DFT results

Compound, Space group, Functional, Formation energy [eV/atom], experiment
Bi1 O6 Sc1 Sn1, No. 102, r2SCAN+rVV10, -2.11, -
Pr2SiO4Te, P21/c, DFT-r2SCAN, -3.15, -
Ir1 Y1 Zn1, No. 63, DFT-r2SCAN, -0.73, -
VO2, Cmcm, r2SCAN+U, -2.44, "V2O4 (alpha, P21/c): formation enthalpy -1427.2 kJ/mol (298 K)"
ScVO3, Pnma, r2SCAN+U, -3.20, -
K2 Pd1 S12 Si5, No. 85, DFT-r2SCAN, -0.90, -
KYNb2Cl12, P4/mcc, r2SCAN+rVV10, -1.87, -
Li2Hf6Os5Cu2Sb6, C2, DFT-r2SCAN, -0.43, -
Al2 Ba6 Ga10 O25, No. 5, DFT-r2SCAN, -2.51, -
Co2 Si5 Th4, No. 65, DFT-r2SCAN, -0.70, -
Ag8 In3 Sm5, No. 221, DFT-r2SCAN, -0.32, -
O12 Te2 Ti3, No. 149, DFT-r2SCAN, -2.13, -
MgNi7Sn4O16, R-3m, DFT-HSE06, -1.62, -
Mn7 Pt24 Th1, No. 38, DFT-r2SCAN, -0.49, -
F24 P8 Pt1 Ru1, No. 111, HSE06+D3, -2.37, -
N3 Pb2 Y4, No. 164, DFT-r2SCAN, -1.36, -